| Compound | Case | Method | Lowest Ti–O(L) Wiberg bond order | Maximal Wiberg bond index from Ti to a ligand O atom | Ti–oxo Wiberg bond index | Ti–OH Wiberg bond index (min) | Ti–OH Wiberg bond order (highest value) |
|---|---|---|---|---|---|---|---|
| [TiO(H3SiO4)2(OH)2]²⁻ in aqueous solution | distorted square pyramidal, singlet, ligand bound by 2 O, protonated at O ×6; ligand, in any protonation state: silicate | ωB97M-V/SMD//B3LYP-D4 with no outer waters | 0.48 | 0.54 | 1.66 | 0.56 | 0.67 |